formula  symmetry  functional  remark  ΔH$_f$ [eV per atom]
Na2LiN3O6  Imm2  DFT (PBEsol)  -  -1.0
CsLaZnTe3  Cmcm  r2SCAN+SOC  doubtful: it includes the strain energy of another functional's geometry  -1.4